Calculated properties

Compound  Symmetry  Case  Method  Remark  Lowest stable net charge [e]
gallium(III) arsenide  -  Ru_i center  r²SCAN with HSE06 band edges  a lower state may be missing; a further charge may be stable  0.00
beta-carborundum  -  Co_i center  DD-RSH-CAM  a lower state may be missing; this method missed its lab check  0.00
alpha-arsenic(III) telluride  C2/m  Si_i center  DD-RSH-CAM  a lower state may be missing; the guest may have taken a host atom's site; a further charge may be stable; this method missed its lab check  0.00
ZnInGaO4  R3m  K on Zn's site  HSE06 hybrid DFT  a lower state may be missing; a further charge may be stable; not checked against measurements  -1
ZrO2  Pca21  Hf on Zr's site  HSE06 hybrid DFT  -  0.00
HfZrO4  P21  Cu on Zr's site, an ordered alloy  r²SCAN with HSE06 band edges  a further charge may be stable; this method missed its lab check  -3
inverse spinel dizinc stannate  P4122  Au_Zn center, Wyckoff 4c, CN = 4 (O), d_avg = 1.99 Å  DD-RSH-CAM  a further charge may be stable; this method missed its lab check  -1
disilicon dinitride oxide  Cmc21  B_i center  r²SCAN with HSE06 band edges  a lower state may be missing; a charge may not be stable; the carriers may be the host's own  -3
α-arsenic(III) selenide  -  Al_As center, 4e Wyckoff site, 3 Se neighbours, mean distance 2.42 Å  DD-RSH-CAM  a further charge may be stable; a charge may not be stable; a lower state may be missing  -2
trigonal yttrium oxide fluoride  -  H_F center  HSE06 hybrid DFT  the carriers may be the host's own; a charge may not be stable  -2
alpha-GeTe  R3m  Re on Ge's site  r²SCAN+rVV10 with HSE06 band edges  this method missed its lab check  -1
ordered Ga0.125Al0.875N  Cm  Mo_Ga center, ordered alloy  r²SCAN with HSE06 band edges  a charge may not be stable  -2
zinc-blende AlP  F-43m  interstitial N  r²SCAN with HSE06 band edges  a lower state may be missing  -1
2H-tungsten(IV) selenide  P63/mmc  Re_W center  r²SCAN+rVV10 with HSE06 band edges  a charge may not be stable  -1
C  Fd-3m  F on C's site  r²SCAN with HSE06 band edges  a further charge may be stable  -1
YAG (yttrium aluminum garnet)  Ia-3d  Ti_Al center, 16a site, CN = 6 (O), d_avg = 1.92 Å  DD-RSH-CAM  the carriers may be the host's own; a charge may not be stable; this method missed its lab check  -1